Simulation summary

Calculations on LuSc2N3 (space group #164) with PET-OMAD-S (machine-learned potential) yield a bulk modulus K of 193 GPa.
With PBEsol, we obtain for Mg3ZnCd2S3Se3 (space group #157) a bulk modulus K of 56 GPa.